Calculated properties

[PET-MAD-S 1.6 (machine-learned potential)] KAgAsCl6 [C2]: formation energy per atom = -0.99 eV atom⁻¹
[r2SCAN] CaPbTeBr2 [#10] (remark: doubtful: it includes the strain energy of another functional's geometry): formation energy per atom = -1.56 eV atom⁻¹